(11-20) rhombohedral intermetallic TiW$_{6}$ surface (space group R-3, no. 148), 17.6 Å slab by optB88-vdW → WF 4.35 eV
tetragonal SnSi$_{5}$C$_{6}$ (space group P-4m2, no. 115), neutral carbon-site vacancy (V$_{\mathrm{C}}$) (site 2 of 3), pure-element reservoirs, 48-atom supercell by HSE06 (remark: doubtful: it includes the strain energy of another functional's geometry) → defect formation energy 4.73 eV
PtTa2S4Se2 (space group C2/m), sheet, 2 layers by LDA → DOS within ~0.2 eV of E$_{F}$ 0.171 states/eV per atom
TiCuSn4 (space group P4/mcc), (101) surface, 8.4 Å film by HSE06 → DOS within ~0.2 eV of E$_{F}$ 0.468 states/eV per atom
14H polytype of plumbous iodide, atomically thin sheet, N = 4 layers by r²SCAN+rVV10+SOC → ionisation energy 6.21 eV
monoclinic La$_{3}$Pd$_{2}$Ge$_{4}$ (lanthanum palladium germanide) (space group C2/m, no. 12) by PET-MAD-S 1.6 (machine-learned potential) → ΔH$_{f}$ -1.00 eV atom⁻¹
IrAl3 (space group P63/mmc) by HISS → DOS within ~0.4 eV of E$_{F}$ 0.157 states/eV per atom
tetragonal TiRu$_{5}$Si$_{4}$ (titanium ruthenium silicide) (space group P4/mmm, no. 123), (101) slab, 5.8 Å slab by r²SCAN+D3(BJ)-ATM → WF 4.34 eV
MgZrPd (space group P31m), Nb substituting for Zr, 1 in 9 by HISS → DOS within ~0.4 eV of E$_{F}$ 0.613 states/eV per atom
orthorhombic Sc$_{4}$In$_{3}$AlN$_{8}$ (scandium indium aluminum nitride) (space group Pmm2, no. 25) by LMBJ → calculated largest gap near E$_{F}$ 1.320 eV, calculated energy of the lowest unoccupied state relative to the highest occupied state 1.320 eV
tetragonal Ba$_{4}$P$_{2}$S (space group I4$_{1}$/amd, no. 141), antimony atom occupying a phosphorus lattice site (Sb$_{\mathrm{P}}$), substituted fraction x = 1/8 by MACE-MPA-0 (machine-learned potential) → ΔE$_{sub}$ 0.31 eV
(110) tetragonal intermetallic Au$_{4}$Cu surface (space group I4/mmm, no. 139), 8.1 Å slab by r2SCAN → average nearest-neighbor distance ⟨d$_{NN}$⟩ 2.728 angstrom, distance between the top and bottom atomic planes of the slab 6.106 angstrom, minimum nearest-neighbour distance 2.619 angstrom
rhombohedral Pt$_{3}$PdSe$_{8}$ (platinum palladium selenide) (space group R-3m, no. 166), atomically thin sheet, thickness 1 layer by r²SCAN+D3(BJ) → ionisation energy 5.87 eV
cubic intermetallic MgScPtCu (space group F-43m, no. 216), neutral platinum-site vacancy (V$_{\mathrm{Pt}}$), pure-element reservoirs, 32-atom supercell by r²SCAN+D3(BJ) → defect formation energy 3.03 eV
c-trizirconium tetranitride, rhenium atom occupying a zirconium lattice site (Re$_{\mathrm{Zr}}$), substituted fraction x = 1/12 by PBEsol+SOC (remark: doubtful: the moment doesn't fit the electron count, so bands are partly filled on this k-mesh) → total spin magnetic moment of the cell 0.846 μ_B, maximum site-projected spin moment 0.418 μ_B, maximum magnitude of the site-projected orbital moment 0.055 μ_B
Mg2CdZn2Te5 (space group I-4m2) by r²SCAN+rVV10 → calculated largest gap near E$_{F}$ 1.913 eV, calculated energy of the lowest unoccupied state relative to the highest occupied state 1.913 eV